Calculated properties

Crystal; Space group; Case; Functional; Result
monoclinic vanadium iodide VI3; #12; -; PBEsol+DMFT; "maximum long-time d-shell magnetic moment in the paramagnetic phase 2.167 Bohr magnetons; largest instantaneous d-electron local moment 2.444 Bohr magnetons"
FeAl; Pm-3m; -2% uniaxial strain along [110]; PBEsol; magnetic moment 0.34 μ_B/atom